We ran r²SCAN on Co₂Ni₂Ga₃ [No. 146] and found that its rigidity modulus is 66 GPa and its modulus of elasticity is 176 GPa.
In experiments on CaMg(CO3)2 (R-3), the shear modulus is 45.7 GPa (dolomite, single crystal, 298 K, isotropic average) and the Young's modulus is 116.6 GPa (dolomite). We ran r2SCAN+U on dolomite CaMg(CO3)2 [R-3] and found that its rigidity modulus is 48 GPa and its modulus of elasticity is 123 GPa.
We ran r²SCAN on WAs₂O₇ [No. 1] and found that its rigidity modulus is 39 GPa and its modulus of elasticity is 101 GPa.
We ran r²SCAN on Rh₂In₂Sn [No. 164] and found that its rigidity modulus is 55 GPa and its modulus of elasticity is 146 GPa.
When KCdF3 [Pnma] is calculated with r2SCAN+rVV10, the rigidity modulus is 21 GPa and the modulus of elasticity is 56 GPa.
We ran r²SCAN on YTiGe [No. 139] and found that its rigidity modulus is 60 GPa and its modulus of elasticity is 148 GPa.
We ran r2SCAN+rVV10 on ScSiS₃ [No. 148] and found that its rigidity modulus is 23 GPa and its modulus of elasticity is 56 GPa.
When Bi4W2TeO15 [P1] is calculated with r2SCAN+U, the rigidity modulus is 59 GPa and the modulus of elasticity is 142 GPa.
When Sr₃In₂O₅Cl₂ [No. 36] is calculated with r2SCAN+rVV10, the rigidity modulus is 37 GPa and the modulus of elasticity is 97 GPa.
We ran r2SCAN+rVV10 on SrAu [No. 63] and found that its rigidity modulus is 20 GPa and its modulus of elasticity is 51 GPa.
When LiRh4In5 [P4/m] is calculated with r2SCAN+rVV10, the rigidity modulus is 42 GPa and the modulus of elasticity is 113 GPa.
We ran r2SCAN+rVV10 on MgHg4Te5 [I-4m2] and found that its rigidity modulus is 13 GPa and its modulus of elasticity is 36 GPa.
We ran r2SCAN+rVV10 on La₂TiTe₄Se [No. 62] and found that its rigidity modulus is 35 GPa and its modulus of elasticity is 88 GPa.
When Cd3BeS4 [I-42m] is calculated with r²SCAN, the rigidity modulus is 25 GPa and the modulus of elasticity is 66 GPa.
We ran r²SCAN on PbHfO₃ (lead hafnate) [No. 161] and found that its rigidity modulus is 66 GPa and its modulus of elasticity is 161 GPa.
When Ba8Ta15TcO47F [P1] is calculated with r²SCAN, the rigidity modulus is 38 GPa and the modulus of elasticity is 101 GPa.
We ran r²SCAN on RbWO₃ [No. 221] and found that its rigidity modulus is 143 GPa and its modulus of elasticity is 353 GPa.
We ran r²SCAN on ZrSiSb [No. 129] and found that its rigidity modulus is 88 GPa and its modulus of elasticity is 209 GPa.
We ran r²SCAN on Zr₆Pd₁₆Al₇ [No. 225] and found that its rigidity modulus is 64 GPa and its modulus of elasticity is 170 GPa.
When Li2MgSiTe2Se2 [Pc] is calculated with r²SCAN, the rigidity modulus is 13 GPa and the modulus of elasticity is 34 GPa.
We ran r²SCAN on AcO(NO₃) [No. 190] and found that its rigidity modulus is 33 GPa and its modulus of elasticity is 85 GPa.
We ran PBEsol on Be₃Ga₂Si₆O₁₈ [No. 192] and found that its rigidity modulus is 66 GPa and its modulus of elasticity is 177 GPa.
We ran r2SCAN+U on Ni3TeO6 [R3] and found that its rigidity modulus is 87 GPa and its modulus of elasticity is 224 GPa.
When Pt₂Ag₃ [No. 166] is calculated with r²SCAN, the rigidity modulus is 53 GPa and the modulus of elasticity is 143 GPa.
We ran r²SCAN on PaRu₃ [No. 221] and found that its rigidity modulus is 82 GPa and its modulus of elasticity is 221 GPa.
When K₂Na₂BaSrO₄ [No. 164] is calculated with r²SCAN, the rigidity modulus is 22 GPa and the modulus of elasticity is 56 GPa.
When Sr2PbO4-type cadmium orthostannate is calculated with r²SCAN, the rigidity modulus is 53 GPa and the modulus of elasticity is 142 GPa.
We ran r2SCAN+rVV10 on AsSeCl [No. 14] and found that its rigidity modulus is 5 GPa and its modulus of elasticity is 14 GPa.
When Li₂Ba₂AgAsTe₂ [No. 164] is calculated with r2SCAN+rVV10, the rigidity modulus is 24 GPa and the modulus of elasticity is 59 GPa.
When Sc₅Ti₄N₇ [No. 8] is calculated with r²SCAN, the rigidity modulus is 141 GPa and the modulus of elasticity is 341 GPa.
When KH₂S₃ [No. 1] is calculated with r2SCAN+rVV10, the rigidity modulus is 4 GPa and the modulus of elasticity is 12 GPa.
When Zr₄O₃ [No. 166] is calculated with PBEsol, the rigidity modulus is 69 GPa and the modulus of elasticity is 180 GPa.